{"formula": "Hf2Au3", "sg": "P4/nmm, no. 129", "case": "in the unit cell of Ti2Au3", "xc": "HSE", "computed bandgap energy [eV]": 0.00}
{"formula": "Cs4Na4PoTe3", "sg": "I4mm, no. 107", "xc": "B1WC", "computed bandgap energy [eV]": 2.66}
{"formula": "ScV5", "sg": "Cmmm, no. 65", "xc": "HSE", "computed bandgap energy [eV]": 0.00}
{"formula": "CdHgSTe", "sg": "R3m, no. 160", "case": "(10-10)-plane biaxial strain: -1.2%", "xc": "TM", "computed bandgap energy [eV]": 0.00}
{"formula": "La3CoSb", "sg": "Pm-3m", "xc": "SCAN", "computed bandgap energy [eV]": 0.00}
{"formula": "Hf2AuC", "sg": "R3m", "case": "on the lattice of Nb2AuC", "xc": "HSE12s", "computed bandgap energy [eV]": 0.00}
{"formula": "Rb2GeAs2", "sg": "Ibam", "xc": "evGW0@r²SCAN", "computed bandgap energy [eV]": 1.94}
{"formula": "MgScIrRh", "sg": "F-43m, no. 216", "xc": "revTPSS", "computed bandgap energy [eV]": 0.00}
{"formula": "chalcopyrite ZnGeP2", "sg": "I-42d, no. 122", "case": "(001)-plane biaxial strain: -1%", "experiment": "unstrained ZnGeP2 (I-42d): band gap = 2.2 eV", "xc": "DD-RSH-CAM", "computed bandgap energy [eV]": 1.86}
{"formula": "LuSbO4", "sg": "P2/c, no. 13", "xc": "RS-DDH", "computed bandgap energy [eV]": 4.92}
{"formula": "Ba6InGaO10", "sg": "I-42m, no. 121", "case": "(001)-plane biaxial strain: +1.5%", "xc": "HSE", "computed bandgap energy [eV]": 0.00}
{"formula": "IrGe", "sg": "P4/nmm, no. 129", "experiment": "IrGe (phase not stated): band gap = 0 eV (a metal, no gap)", "xc": "HSE", "computed bandgap energy [eV]": 0.00}
{"formula": "Co4Ni", "sg": "Immm, no. 71", "case": "(100)-plane biaxial strain: +2.4%", "xc": "GGA-PBEsol", "computed bandgap energy [eV]": 0.00}
{"formula": "CoN", "sg": "F-43m, no. 216", "case": "6 GPa", "xc": "r²SCAN", "computed bandgap energy [eV]": 0.00}
{"formula": "BaCaPdCd", "sg": "R3m, no. 160", "xc": "HSE", "computed bandgap energy [eV]": 0.00}
{"formula": "Bi3S3O2", "sg": "I4/mmm, no. 139", "case": "-3% uniaxial strain parallel to [100]", "xc": "r²SCAN+D3(BJ)", "computed bandgap energy [eV]": 0.21}
{"formula": "V3Ta2TiC6", "sg": "P4mm, no. 99", "xc": "PBEsol+DMFT", "computed bandgap energy [eV]": 0.00}
{"formula": "KRbLaYTe4", "sg": "P2/m, no. 10", "case": "(001)-plane biaxial strain: -1.6%", "xc": "r²SCAN+SOC", "computed bandgap energy [eV]": 1.45}
{"formula": "GeSiO4", "sg": "I4_1md, no. 109", "case": "uniaxial [110] strain of +2%, laterally clamped", "xc": "PBE0", "computed bandgap energy [eV]": 5.78}
{"formula": "ZnGa2SiP4", "sg": "I-42m, no. 121", "xc": "HISS", "computed bandgap energy [eV]": 2.44}
{"formula": "SrPt2Al9", "sg": "P6/mmm, no. 191", "xc": "DFT-LDA", "computed bandgap energy [eV]": 0.00}
{"formula": "cubic Cu3N", "experiment": "optical gap = 1.92 eV (anti-ReO3, UV-vis absorption)", "xc": "LAK", "computed bandgap energy [eV]": 0.61}
{"formula": "V2Pt3Zn", "sg": "P4/mmm, no. 123", "case": "uniaxial [001] strain of +1.5%, laterally clamped", "xc": "r²SCAN", "computed bandgap energy [eV]": 0.00}
{"formula": "TiTaMo6", "sg": "Amm2", "xc": "vdW-DF", "computed bandgap energy [eV]": 0.00}